Calculated properties

Q: What does r2SCAN give for the Al-S pair (Al on Cu's site and S on Cu's site) in cubic copper in Fm-3m (supercell size: 108 sites)?
A: The Al–S distance in the lowest-energy configuration found is 5.13 Å.